First-principles data

compound; case; method; remark; a-axis length [angstrom]; cell parameter c [angstrom]
layered h-Al0.75Sc0.25N (constrained flat) doped with 4.17 cat.% Zn and with O on 4.17% of the anion sites; zero stress, one Al34Sc12Zn2N46O2 special quasirandom structure (SQS); r²SCAN+rVV10; not checked against measurements; 3.396; 4.270
Gd-doped wurtzite AlN with Gd on 16.7% of cation sites; (0001) film, +3% biaxial strain, one Al40Gd8N48 SQS; PBEsol; not checked against measurements; 3.331; 4.972